First-principles data

Within DFT-PBEsol, Mg2CdO3 [R3] is found to have a conduction-band effective mass of 0.26 m₀.
Within DFT (r2SCAN), a NiSb2(010) slab [Pnnm] (9.5 Å film) is found to have a density of states within about 0.2 eV of the Fermi energy of 0.520 states/eV per atom.
Within DFT (r2SCAN), Ta2VC3 [I4/mmm] is found to have a density of states within about 0.4 eV of the Fermi energy of 0.396 states/eV per atom.
A sheet of CuSnO2 [P4mm] (1 layer) was studied in DFT (LDA) (remark: doubtful: it includes the strain energy of another functional's geometry), where its cleavage energy Ecl equals 0.18 J m⁻².
Within DFT (LDA), trigonal Se [P3221] is found to have a calculated widest gap in the density of states around EF of 0.353 eV and a calculated occupied-unoccupied gap of 0.353 eV. Experimentally, Se (P3221) has a band gap of 1.84 eV (gray, helical chains).
Substitutional N on the O site (N_O) (site 2 of 3) in Zr3GeO8 [Cmmm] (1 in 16) was studied in DFT-PBEsol, where its total spin moment ms of the cell equals 1 μ_B and its highest spin magnetic moment among all atomic sites equals 0.570 μ_B.
InSc3Fe2S8 [R-3m] was studied in MACE-MPA-0 (machine-learned potential), where its bulk modulus B equals 80 GPa.
Within DFT-PBEsol, neutral F in an interstitial position (F_i) in rutile SnO2 (24-atom cell) is found to have a total spin moment ms of the cell of 1 μ_B and a highest spin magnetic moment among all atomic sites of 0.321 μ_B.